{"compound": "α-cristobalite SiO2(101) with 4.9 single silanols per nm²", "system": "band of the O-H stretch of weakly hydrogen-bonded OH bonded to Si (2 modes per cell) at the reacting site after the step O-SiMe3* + ZrCl4 → O-ZrCl3* + SiMe3Cl (earlier: SiMe3(NMe2) binds at O-H and loses NMe2 as HNMe2), 1.6 nm² cell", "method": "DFT (PBEsol)", "remark": "such values missed their lab check in r2SCAN+rVV10; the product may have lower forms", "intensity-weighted band centre (harmonic) [cm^-1]": 3597}